DFT (r2SCAN) predicts that Sc3IrC4 [C2/m] has a density of 6.71 g/cm³, an energy above competing phases of -23 meV/atom, a cohesive energy of 6.83 eV/atom and a states at Fermi level of 0.17 per eV per atom.